Calculated properties

Formula & Symmetry & Case & Theory & Remark & Result \\
\hline
hexagonal-diamond Ge & P6$_{3}$/mmc & under biaxial strain of -2.4% in the (10$\bar{1}$0) plane & GFN1-xTB (tight binding) & - & strain-induced change in total energy 11.45 meV atom⁻¹; half-trace of the in-plane stress tensor (compression negative) -3.048 GPa \\
MoW$_{3}$S$_{8}$ & Pmm2 & (010) in-plane biaxial strain of -3.6%, no out-of-plane cell relaxation & CHGNet 0.3.0+D3(BJ) (machine-learned potential) & - & strain-induced change in total energy 37.29 meV atom⁻¹; half-trace of the in-plane stress tensor (compression negative) -9.424 GPa \\
Ni5Cu3In4 & P3m1 & +2% uniaxial strain along [0001], other dimensions held & SevenNet-0 (machine-learned potential) & - & strain-induced change in total energy 2.787 meV atom⁻¹; uniaxial stress σ (positive in tension) 3.009 GPa \\
inverse spinel In$_{2}$CdO$_{4}$ & Imma & under biaxial strain of -0.75% in the (001) plane & PBEsol & - & strain-induced change in total energy 0.740 meV atom⁻¹; half-trace of the in-plane stress tensor (compression negative) -1.020 GPa \\
GaInCu$_{2}$Se$_{4}$ & I$\bar{4}$ & applied [001]–[100] shear of +3% & LDA & - & strain-induced change in total energy 2.370 meV atom⁻¹; shear stress σ$_{s}$ 1.147 GPa \\
InCu$_{2}$ScO$_{4}$ & C2/m & uniaxially strained by -1.5% along [001] & r2SCAN & - & strain-induced change in total energy 1.484 meV atom⁻¹; uniaxial stress σ (positive in tension) -2.182 GPa \\
SnZnO$_{3}$ & C2/m & uniaxially strained by -2% along [010] & PET-OMat-S (machine-learned potential) & - & strain-induced change in total energy 3.578 meV atom⁻¹; uniaxial stress σ (positive in tension) -4.503 GPa \\
VTiP$_{2}$ & Imm2 & under biaxial strain of +0.8% in the (010) plane & LDA & - & strain-induced change in total energy 1.246 meV atom⁻¹; half-trace of the in-plane stress tensor (compression negative) 1.822 GPa \\
GaAlInScN$_{4}$ & Imma & under biaxial strain of +0.8% in the (010) plane & PBEsol & - & strain-induced change in total energy 1.815 meV atom⁻¹; half-trace of the in-plane stress tensor (compression negative) 3.700 GPa \\
BiNaS$_{2}$ & R$\bar{3}$m & uniaxially strained by +3% along [11$\bar{2}$0] & PBE & - & strain-induced change in total energy 4.705 meV atom⁻¹; uniaxial stress σ (positive in tension) 2.043 GPa \\
In$_{2}$PAs & Pmn2$_{1}$ & applied [010]–[001] shear of +0.75% & GFN1-xTB (tight binding) & - & strain-induced change in total energy 0.078 meV atom⁻¹; shear stress σ$_{s}$ 0.119 GPa \\
NiPdPtCo & Cmmm & uniaxially strained by +1.5% along [001] & SevenNet-l3i5 (machine-learned potential) & - & strain-induced change in total energy 1.524 meV atom⁻¹; uniaxial stress σ (positive in tension) 2.316 GPa \\
NaInO2 & R-3m & -1% uniaxial strain along [11-20] & MACE-MPA-0 (machine-learned potential) & - & strain-induced change in total energy 0.691 meV atom⁻¹; uniaxial stress σ (positive in tension) -1.726 GPa \\
TaScO$_{4}$ & Cmmm & under biaxial strain of -2.4% in the (001) plane & MACE-MPA-0 (machine-learned potential) & - & strain-induced change in total energy 15.92 meV atom⁻¹; half-trace of the in-plane stress tensor (compression negative) -9.008 GPa \\
SnHf$_{2}$SiO$_{8}$ & I$\bar{4}$m2 & under biaxial strain of -1.5% in the (001) plane & PET-OMAD-S (machine-learned potential) & - & strain-induced change in total energy 6.016 meV atom⁻¹; half-trace of the in-plane stress tensor (compression negative) -5.581 GPa \\
W$_{2}$SeTe$_{3}$ & - & 2D slab, in-plane uniaxial ε = +3%, ⊥ shortest lattice translation & PBE & - & strain-induced change in total energy 8.289 meV atom⁻¹; uniaxial membrane stress (negative in compression) 2.537 N/m \\
hcp Co & P6$_{3}$/mmc & under biaxial strain of +2% in the (0001) plane & MACE-MPA-0 (machine-learned potential) & - & strain-induced change in total energy 10.14 meV atom⁻¹; half-trace of the in-plane stress tensor (compression negative) 7.046 GPa \\
PtNi & P$\bar{6}$m2 & uniaxially strained by +1.2% along [0001] & MEAM (force field) & - & strain-induced change in total energy 1.337 meV atom⁻¹; uniaxial stress σ (positive in tension) 2.691 GPa \\
MgHgSe2 & R3m & +1.6% biaxial strain in the (0001) plane, other dimensions held & vdW-DF-C09 & - & strain-induced change in total energy 5.189 meV atom⁻¹; half-trace of the in-plane stress tensor (compression negative) 1.794 GPa \\
In2AlAsSb2 & Imm2 & +2.4% biaxial strain in the (100) plane & LDA & - & strain-induced change in total energy 9.761 meV atom⁻¹; half-trace of the in-plane stress tensor (compression negative) 2.359 GPa \\
Al$_{5}$ScN$_{6}$ & C2/m & uniaxially strained by -1% along [010] & PET-OMat-S+D3(BJ) (machine-learned potential) & - & strain-induced change in total energy 1.383 meV atom⁻¹; uniaxial stress σ (positive in tension) -5.035 GPa \\
InGa3Al2N6 & Cm & +3% biaxial strain in the (010) plane & PET-OMat-S (machine-learned potential) & - & strain-induced change in total energy 22.83 meV atom⁻¹; half-trace of the in-plane stress tensor (compression negative) 9.882 GPa \\
Ta$_{3}$Ti$_{2}$HfN$_{6}$ & Pmm2 & uniaxially strained by -0.75% along [001] & CHGNet 0.3.0 (machine-learned potential) & - & strain-induced change in total energy 0.179 meV atom⁻¹; uniaxial stress σ (positive in tension) -0.706 GPa \\
Ba3ZrTi2O9 & P4mm & -3.6% biaxial strain in the (001) plane, other dimensions held & rigid-ion Morse (force field) & doubtful & strain-induced change in total energy 48.94 meV atom⁻¹; half-trace of the in-plane stress tensor (compression negative) -17.89 GPa \\